Calculated properties

When Nb6Pd3Au in Amm2 is calculated with PET-OMat-S (machine-learned potential), the Voigt–Reuss–Hill shear modulus is 49.55 GPa, the Hill-averaged Young's modulus is 135.6 GPa, the νH is 0.368, the longitudinal wave speed cL in a polycrystal is 4.802 km/s, the transverse elastic wave velocity in the polycrystal is 2.196 km/s and the Debye temperature derived from elastic moduli is 284.6 K.

We ran MACE-MPA-0 (machine-learned potential) on CsRhSe2 in R-3m and found that its Voigt–Reuss–Hill shear modulus is 23.31 GPa, its Hill-averaged Young's modulus is 59.71 GPa, its elastic modulus C11 is 95.67 GPa, its elastic modulus C12 is 31.10 GPa, its elastic modulus C13 is 26.40 GPa and its elastic modulus C33 is 60.87 GPa.

We ran GFN1-xTB (tight binding) on AlB4N5 in I-4m2 and found that its Voigt–Reuss–Hill shear modulus is 222.4 GPa, its Hill-averaged Young's modulus is 534.2 GPa, its elastic modulus C11 is 669.8 GPa, its elastic modulus C12 is 65.28 GPa and its elastic modulus C13 is 165.0 GPa.

We ran PET-MAD-S 1.6 (machine-learned potential) on Cd2HgSeTe2 in Imm2 and found that its Voigt–Reuss–Hill shear modulus is 20.57 GPa, its Hill-averaged Young's modulus is 54.18 GPa, its νH is 0.317, its longitudinal wave speed cL in a polycrystal is 3.130 km/s, its transverse elastic wave velocity in the polycrystal is 1.619 km/s and its Debye temperature derived from elastic moduli is 180.3 K.

When V3W2Al in P4/mmm is calculated with PET-OMat-S (machine-learned potential), the Voigt–Reuss–Hill shear modulus is 75.82 GPa, the Hill-averaged Young's modulus is 200.8 GPa, the elastic modulus C11 is 305.3 GPa, the elastic modulus C12 is 151.9 GPa, the elastic modulus C13 is 131.6 GPa and the elastic modulus C33 is 278.8 GPa.

We ran Stillinger-Weber (force field) on Cd6Zn2Se5Te3 in P3m1 and found that its Voigt–Reuss–Hill shear modulus is 24.86 GPa, its Hill-averaged Young's modulus is 64.15 GPa, its elastic modulus C11 is 85.24 GPa, its elastic modulus C12 is 34.74 GPa, its elastic modulus C13 is 31.92 GPa and its elastic modulus C33 is 90.91 GPa.

When Mn6CN2 in P-31m is calculated with PET-OMat-S (machine-learned potential), the Voigt–Reuss–Hill shear modulus is 87.50 GPa, the Hill-averaged Young's modulus is 215.7 GPa, the elastic modulus C11 is 223.8 GPa, the elastic modulus C12 is 56.63 GPa, the elastic modulus C13 is 100.8 GPa and the elastic modulus C33 is 262.5 GPa.

We ran r²SCAN on PdP2 in Pa-3 (lattice parameters set to NiP2 values) and found that its Voigt–Reuss–Hill shear modulus is 129.1 GPa, its Hill-averaged Young's modulus is 341.3 GPa, its elastic modulus C11 is 577.3 GPa, its elastic modulus C12 is 191.2 GPa and its elastic modulus C44 is 98.06 GPa.

We ran PET-OMat-S (machine-learned potential) on MnPt3Ni12 in P4/mmm and found that its Voigt–Reuss–Hill shear modulus is 86.96 GPa, its Hill-averaged Young's modulus is 227.0 GPa, its elastic modulus C11 is 268.0 GPa, its elastic modulus C12 is 159.3 GPa, its elastic modulus C13 is 157.2 GPa and its elastic modulus C33 is 265.1 GPa.

We ran PET-OMAD-S (machine-learned potential) on Zr3TaSn2 in P-3m1 and found that its Voigt–Reuss–Hill shear modulus is 33.23 GPa, its Hill-averaged Young's modulus is 91.39 GPa, its elastic modulus C11 is 196.7 GPa, its elastic modulus C12 is 113.7 GPa, its elastic modulus C13 is 61.99 GPa and its elastic modulus C33 is 229.5 GPa.

We ran PET-OMat-S (machine-learned potential) on Y2CoNi3Si4 in P-4m2 and found that its Voigt–Reuss–Hill shear modulus is 64.40 GPa, its Hill-averaged Young's modulus is 167.1 GPa, its elastic modulus C11 is 216.7 GPa, its elastic modulus C12 is 70.93 GPa, its elastic modulus C13 is 118.8 GPa and its elastic modulus C33 is 189.9 GPa.

When In4Ga3P6Sb in R3m is calculated with PET-OMat-S (machine-learned potential), the Voigt–Reuss–Hill shear modulus is 32.64 GPa, the Hill-averaged Young's modulus is 82.57 GPa, the elastic modulus C11 is 105.9 GPa, the elastic modulus C12 is 36.58 GPa, the elastic modulus C13 is 30.26 GPa and the elastic modulus C33 is 120.9 GPa.

We ran rVV10 on C12H10Cl2CdN2O4 in P-1 and found that its Voigt–Reuss–Hill shear modulus is 7.07 GPa, its Hill-averaged Young's modulus is 18.95 GPa and its νH is 0.340.

We ran PET-MAD-S 1.6 (machine-learned potential) on ordered InP0.5Sb0.5 in Pmc21 and found that its Voigt–Reuss–Hill shear modulus is 22.69 GPa, its Hill-averaged Young's modulus is 59.48 GPa, its νH is 0.311, its Vickers hardness predicted by an empirical model is 3.426 GPa, its longitudinal wave speed cL in a polycrystal is 3.954 km/s and its transverse elastic wave velocity in the polycrystal is 2.071 km/s.

When ZrP2O6H2 in P-3m1 is calculated with SevenNet-0+D3(BJ) (machine-learned potential), the Voigt–Reuss–Hill shear modulus is 30.97 GPa, the Hill-averaged Young's modulus is 75.35 GPa, the elastic modulus C11 is 165.2 GPa, the elastic modulus C12 is 57.87 GPa, the elastic modulus C13 is 19.42 GPa and the elastic modulus C33 is 28.02 GPa.

When SrAg5 in F-43m is calculated with PET-OMat-S (machine-learned potential), the Voigt–Reuss–Hill shear modulus is 14.60 GPa, the Hill-averaged Young's modulus is 40.41 GPa, the elastic modulus C11 is 72.99 GPa, the elastic modulus C12 is 50.31 GPa, the elastic modulus C44 is 17.29 GPa and the νH is 0.384.